Computed values

The etch step (*Ge)(*Si)(*SiF)SiF + HF(g) → (*Si)(*SiF)SiF2 + *GeH (HF breaking the Si-Ge back bond; Ge in place of one of the site's Si neighbours) on (2×1) Si(100) with one fluorine atom chemisorbed on each atom of the surface dimers (1.18 nm² cell) was studied in r2SCAN+rVV10 (remark: its k-points omit Γ, so the gap may be too wide), where its highest occupied level of the slab relative to the vacuum level before reaction equals -6.74 eV and its slab LUMO energy vs. vacuum before the reaction step equals -5.31 eV.
Within HSE06//r2SCAN+rVV10, Si0.5Ge0.5(100)-(2×1), one H per dimer atom, with 0.8 H per nm² then replaced by Br (1.23 nm² cell) (remark: one random arrangement of the alloy; r2SCAN+rVV10 missed its lab check on level shifts) is found to have an energy of the slab's highest occupied electronic state, with the vacuum level at zero of -5.45 eV and a LUMO energy of the slab with respect to the vacuum level of -3.62 eV.
The etch step (*N)2(*NH)Si(OCH3) + HF(g) + H2O(g) → (*N)2(*NH)SiF + CH3OH(g) + H2O(g) (HF replacing OCH3, with H2O as the proton's relay) on β-Si3N4(0001) surface with 6.0 NH2 groups and 6.0 NH groups per nm² (1.50 nm² cell) was studied in r2SCAN+rVV10, where its highest occupied level of the slab relative to the vacuum level before reaction equals -4.30 eV, its slab LUMO energy vs. vacuum before the reaction step equals -0.53 eV and its transition-state shift in the cell's outward dipole moment, referenced to the surface before the step equals -0.23 e Å.
The etch step (*O)SiF3 + FNO(g) → *ONO + SiF4(g) (FNO breaking the last Si-O back bond; once the site has reacted with 1 HF) on amorphous SiO2 with 4.1 F per nm² (at the Si that starts bonded to F at 1.56, F at 1.57, F at 1.57 and O at 1.61 Å, whose 1.61 Å bond breaks, 1.45 nm² cell) was studied in r2SCAN+rVV10 (remark: one edge is a state of the slab's back; one patch of a glass that a learned potential made; one site of one small amorphous model; the surface is metastable, as it has a lower form), where its highest occupied level of the slab relative to the vacuum level before reaction equals -8.87 eV, its slab LUMO energy vs. vacuum before the reaction step equals -2.41 eV, its E_HOMO − E_vac of the slab (after the step, any gaseous product desorbed) equals -8.11 eV and its position of the slab's lowest empty electronic level after the step and loss of any gaseous product (vacuum level set to zero) equals -4.55 eV.
Within HSE06//r2SCAN+rVV10, hydroxylated m-HfO2(001) (7.6 bridging OH/nm²) after adsorption of 5.7 HF/nm² (1.05 nm² cell) (remark: a rebuilt layer, which a real surface needn't reach) is found to have an energy of the slab's highest occupied electronic state, with the vacuum level at zero of -7.56 eV and a LUMO energy of the slab with respect to the vacuum level of -1.70 eV.
A full inhibitor layer of butanal (bound by butanal → C4H8O*) on amorphous Al2O3 with 7.2 OH/nm² (1.11 nm² cell, 4.5 molecules per nm²) was studied in r2SCAN+rVV10 (remark: one patch of a glass that a learned potential made; the slab has a lower form; this layer may not form), where its top of the occupied states of the slab on the absolute (vacuum) energy scale equals -5.39 eV and its lowest unoccupied level of the slab relative to vacuum equals -1.56 eV.
bare Ge(100) with tilted surface dimers in a p(2×2) arrangement (1.28 nm² cell) was studied in r2SCAN+rVV10, where its energy of the slab's highest occupied electronic state, with the vacuum level at zero equals -4.97 eV and its LUMO energy of the slab with respect to the vacuum level equals -4.65 eV.